Computed values

r2SCAN run on orthorhombic Ba5Pd6 in Cmmm finished: Pd–Pd nearest-neighbor distance = 2.61 angstrom, Ba–Pd nearest-neighbor distance = 3.14 angstrom
r2SCAN+rVV10 run on C16H22N2 in P-1 finished: H–N nearest-neighbor distance = 1.02 angstrom, C–H nearest-neighbor distance = 1.08 angstrom, C–N nearest-neighbor distance = 1.37 angstrom, C–C nearest-neighbor distance = 1.38 angstrom
r2SCAN run on tetragonal Y2ZnGa5 in I4mm finished: Zn–Ga nearest-neighbor distance = 2.79 angstrom, Ga–Ga nearest-neighbor distance = 2.80 angstrom, Y–Ga nearest-neighbor distance = 2.99 angstrom
r2SCAN+rVV10 run on orthorhombic Np2OBr8 in Immm finished: Np–O nearest-neighbor distance = 2.03 angstrom, Np–Br nearest-neighbor distance = 2.63 angstrom
r2SCAN run on tetragonal BaAu2ZnAl in I-4m2 finished: Au–Al nearest-neighbor distance = 2.61 angstrom, Au–Zn nearest-neighbor distance = 2.61 angstrom, Ba–Au nearest-neighbor distance = 3.51 angstrom
r2SCAN run on tetragonal Ba2Zn4Ga3Si in P-4m2 finished: Zn–Ga nearest-neighbor distance = 2.62 angstrom, Zn–Si nearest-neighbor distance = 2.62 angstrom, Ba–Zn nearest-neighbor distance = 3.42 angstrom
r2SCAN run on Y4Sc3S8 in C2/m finished: Sc–S nearest-neighbor distance = 2.64 angstrom, Y–S nearest-neighbor distance = 2.69 angstrom
r2SCAN+rVV10 run on tetragonal ordered Sr0.5Ca0.5Te in P4/mmm finished: Ca–Te nearest-neighbor distance = 3.26 angstrom, Sr–Te nearest-neighbor distance = 3.26 angstrom
r2SCAN run on monoclinic K2MoO2(P2O7) in C2/c finished: P–O nearest-neighbor distance = 1.49 angstrom, Mo–O nearest-neighbor distance = 1.70 angstrom, K–O nearest-neighbor distance = 2.67 angstrom
r2SCAN+rVV10 run on monoclinic Sr5YTe6 in C2/m finished: Y–Te nearest-neighbor distance = 3.15 angstrom, Sr–Te nearest-neighbor distance = 3.27 angstrom
r2SCAN run on orthorhombic Y(TeO3)Br in Pnma finished: Te–O nearest-neighbor distance = 1.85 angstrom, Y–O nearest-neighbor distance = 2.18 angstrom, Y–Br nearest-neighbor distance = 2.96 angstrom
r2SCAN run on Sc2Pt2GaGe3 in Cm finished: Pt–Ge nearest-neighbor distance = 2.52 angstrom, Ge–Ge nearest-neighbor distance = 2.54 angstrom, Pt–Ga nearest-neighbor distance = 2.60 angstrom, Sc–Pt nearest-neighbor distance = 2.75 angstrom, Sc–Ge nearest-neighbor distance = 2.79 angstrom
r2SCAN run on orthorhombic AgAu5Zn2 in Pbam finished: Ag–Au nearest-neighbor distance = 2.83 angstrom, Au–Zn nearest-neighbor distance = 2.85 angstrom
r2SCAN run on triclinic Li2AgPdF6 in P1 finished: Li–F nearest-neighbor distance = 1.86 angstrom, Pd–F nearest-neighbor distance = 1.97 angstrom, Ag–F nearest-neighbor distance = 2.31 angstrom
r2SCAN+rVV10 run on monoclinic LaAgI4 in C2/m finished: Ag–I nearest-neighbor distance = 3.05 angstrom, La–I nearest-neighbor distance = 3.13 angstrom
r2SCAN+rVV10 run on rhombohedral Sr8PtN4 in R-3m finished: Sr–N nearest-neighbor distance = 2.57 angstrom, Sr–Pt nearest-neighbor distance = 3.05 angstrom